Calculated properties

GGA-PBEsol gives monoclinic PbSb2O6 (#12) an average Sb-site bond length (5 nearest neighbors) of 2.002 angstrom.